DFT results

AlB2-type TiB2 (space group P6/mmm, hexagonal), Ru-for-Ti substitution, 1 in every 8 substituted
functional: r2SCAN+SOC
substitution energy: 3.72 eV

chalcopyrite CuAlS2, Pt-for-Al substitution, 1 in every 8 substituted
functional: r2SCAN+D3(BJ)-ATM
substitution energy: 3.84 eV

In5AlAs3Sb3 (space group Pm), Zn substituting for In (site 4 of 5), 1 in 10
functional: DFT (r2SCAN)
substitution energy: 0.56 eV

cubic Ta15W (space group Pm-3m, cubic), Zr-for-Ta substitution (site 1 of 4), 1 in every 30 substituted
functional: DFT-PBEsol
substitution energy: 0.38 eV

tetragonal TiNbMnRu (space group P4mm, tetragonal), Re-for-Mn substitution, 1 in every 8 substituted
functional: r2SCAN+rVV10
substitution energy: -0.49 eV

tetragonal La2AuGa7 (space group P-4m2, tetragonal), Ag-for-Au substitution, 1 in every 4 substituted
functional: DFT-PBEsol
substitution energy: 0.60 eV

trigonal Pt2Al3 (space group P-3m1, trigonal), Sc-for-Pt substitution, 1 in every 18 substituted
functional: PET-MAD-S 1.6 (machine-learned potential)
substitution energy: 3.85 eV

orthorhombic Al3PAsSb (space group C2221, orthorhombic), Ga-for-Al substitution (next to 2 P and 2 Sb), 1 in every 12 substituted
functional: DFT (r2SCAN)
substitution energy: 0.27 eV

tetragonal GaAlNP (space group P-4m2, tetragonal), O-for-N substitution, 1 in every 8 substituted
functional: hybrid DFT (HSE06)
substitution energy: -1.75 eV

monoclinic ScAs3S6 (space group P21/m, monoclinic), P-for-S substitution (site 2 of 6), 1 in every 24 substituted
functional: r2SCAN+D3(BJ)
substitution energy: 1.41 eV

L12 TiRh3, Mo-for-Ti substitution, 1 in every 8 substituted
functional: SevenNet-l3i5 (machine-learned potential)
substitution energy: 1.56 eV

AlB2-type HfB2, W-for-Hf substitution, 1 in every 8 substituted
functional: DFT (r2SCAN)
substitution energy: 2.88 eV